First-principles data

C1 Co2 Mg1 Rh1 (P4/mmm) (+0.75% biaxial strain in the (001) plane) was studied in GGA-PBEsol, where its strain normal to the (001) plane equals -0.356 %.
Co2 Ga3 Mn1 (P4/mmm) was studied in GGA-PBEsol, where its net moment equals 0.39 μB/atom.